Computed values

compound  space group  case  theory  remark  result  experiment
Mg$_4$La$_2$PtPd  Amm2, orthorhombic  -  DFT-r2SCAN  -  density of states within about 0.4 eV of the Fermi energy 0.537 states/eV per atom  -
Na$_2$AlBS$_4$  C2, monoclinic  -  DFT-HSE06  -  calculated VBM–CBM gap 4.8 eV  -
Cu$_3$Si  Pm$\bar{3}$m, cubic  (111)-oriented surface, 10.4 Å thick  OFR2  doubtful: it includes the strain energy of another functional's geometry  specific surface energy 1.2 J/m2  -
Mg$_3$Ga$_2$Al  Ibam, orthorhombic  (010)-oriented surface, 7.1 Å thick  TASK  -  density of states within about 0.2 eV of the Fermi energy 0.244 states/eV per atom  -
CaPd$_4$Ge$_2$  P4$_2$/mnm, tetragonal  (001)-oriented surface, 5.8 Å thick  DFT-PBEsol  -  work function 4.2 eV  -
Ni6In2Sn3Sb  Pmm2  -  PET-OMat-S (machine-learned potential)  -  K$_0$ 115 GPa  -
MoIr2Al  P4/mmm  (110) surface, 4.0 Å film  PBEsol+DMFT  -  largest paramagnetic-state d-shell local moment at long times 0.147 Bohr magnetons; largest instantaneous d-electron local moment 1.782 Bohr magnetons; quasiparticle mass enhancement factor m*/m$_b$ 1.057  -
CaNi$_3$Al$_2$  P6/mmm, hexagonal  -  BEEF-vdW  -  density of states within about 0.4 eV of the Fermi energy 0.440 states/eV per atom  -
CsKCd2P2  P-3m1  neutral P vacancy, 24-atom cell, from the pure elements  DFT-r2SCAN  -  defect formation enthalpy ΔH$_f$ 2.6 eV  -
Mg$_2$AgInSe$_4$  Cm, monoclinic  (010)-oriented surface, 6.4 Å thick  PET-OMAD-S (machine-learned potential)  -  specific surface energy 0.4 J/m2  -
Zr$_2$PtNiGe$_4$  Pm, monoclinic  substitutional Sb on the Ge site ($\mathrm{Sb_{Ge}}$) (next to 2 Ni and 1 Pt), 1-in-16 replacement  DFT-PBEsol  -  density of states within about 0.4 eV of the Fermi energy 0.517 states/eV per atom  -
Ta$_4$Mo  -  (100) film, around 11 Å thick, {210} surface in the parent cubic setting, substitutional Zr on the outermost Ta sites  vdW-DF2  -  work function 3.9 eV  -
AgNi$_2$GaF$_8$  Cmmm, orthorhombic  neutral Ga on the Ni site ($\mathrm{Ga_{Ni}}$), 24-atom host supercell  r2SCAN+rVV10  -  total spin moment m$_s$ of the cell 5.094 Bohr magnetons; highest spin magnetic moment among all atomic sites 1.690 Bohr magnetons  -
Pt3Ni4  R3m  -  PET-OMat-S (machine-learned potential)  -  lowest optical-branch frequency at the BZ center (negative for an imaginary mode) 40.22 cm-1  -
ScGeTe  P4/nmm, tetragonal  -  r2SCAN+SOC  -  density of states within about 0.2 eV of the Fermi energy 0.449 states/eV per atom  -
La$_3$Bi$_2$S  P$\bar{3}$m1, trigonal  (11$\bar{2}$0)-oriented surface, 6.7 Å thick  DFT-HSE06  doubtful: it includes the strain energy of another functional's geometry  specific surface energy 0.9 J/m2  -
Hf$_3$Zr$_2$C$_3$N$_2$  Cm, monoclinic  substitutional H on the C site ($\mathrm{H_{C}}$) (site 1 of 3), 1-in-9 replacement  DFT-HSE06  -  density of states within about 0.4 eV of the Fermi energy 0.181 states/eV per atom  -
Ni3Cu7  C2/m  -  DFT-r2SCAN  -  density of states within about 0.2 eV of the Fermi energy 0.581 states/eV per atom  -
CaNi4Si6  I-42m  -  DFT-r2SCAN  -  formation energy from the elements -0.4 eV per atom  -
La$_2$HfZrPt$_2$  Ibam, orthorhombic  (001)-oriented surface, 7.0 Å thick  DFT-r2SCAN  -  density of states within about 0.2 eV of the Fermi energy 1.159 states/eV per atom  -
Li$_2$VGeO$_5$  P4/nmm, tetragonal  -  HISS  doubtful  calculated widest DOS gap near the Fermi level E$_F$ 4.954 eV  -
SnSi$_6$C  Cm, monoclinic  (010)-oriented surface, 5.5 Å thick  DFT-HSE06  -  ionisation energy 5.1 eV  -
La$_4$CSe$_3$  P2/c, monoclinic  -  DFT-r2SCAN  -  mean atomic volume 27 A^3/atom  -
RuRh$_2$Co  R$\bar{3}$m, rhombohedral  (11$\bar{2}$0)-oriented surface, 4.0 Å thick  MACE-MPA-0 (machine-learned potential)  -  specific surface energy 2.4 J/m2  -
CdI2-type NiO$_2$  -  substitutional Br on the O site ($\mathrm{Br_{O}}$), dopant: Br, 16.7%  optB88-vdW  -  total spin moment m$_s$ of the cell 1 Bohr magnetons; highest spin magnetic moment among all atomic sites 0.236 Bohr magnetons  -
hcp Ba  P6$_3$/mmc, hexagonal  -  DFT-r2SCAN  -  cell length a 4.510 Å; c 7.490 Å; density ρ 3.456 g/cc; mean nearest-neighbour (NN) spacing 4.510 Å; shortest nearest-neighbor distance 4.510 Å  Ba (Im-3m): density = 3.59 g/cm³
Ga$_6$Se$_5$S  Cm, monoclinic  sheet, thickness 1 layer  r2SCAN+D3(BJ)  doubtful  ionisation energy 6.1 eV  -
ZrGeO$_4$  I4$_1$/amd, tetragonal  -  DFT-PBEsol  -  Debye temperature Θ$_D$ from the average sound velocity 581.4 K  -
NaRuBi$_2$O$_6$  R3, rhombohedral  -  rev-vdW-DF2  -  density of states within about 0.4 eV of the Fermi energy 0.494 states/eV per atom  -
Ca$_2$ZrPbO$_6$  R3, rhombohedral  neutral interstitial Pb ($\mathrm{Pb_{i}}$), 40-atom host supercell  vdW-DF-C09  -  calculated occupied-unoccupied gap 0.933 eV  -
IrNi$_7$GeSi$_7$  Pm, monoclinic  substitutional Zn on the Ni site ($\mathrm{Zn_{Ni}}$) (site 7 of 7), 1-in-14 replacement  DFT-HSE06  -  substitution energy E$_{sub}$ 2.0 eV  -
Zn$_2$Sn$_2$PSb$_3$  C2, monoclinic  -  DFT-HSE06  -  calculated widest DOS gap near the Fermi level E$_F$ 0.602 eV; calculated occupied-unoccupied gap 0.602 eV  -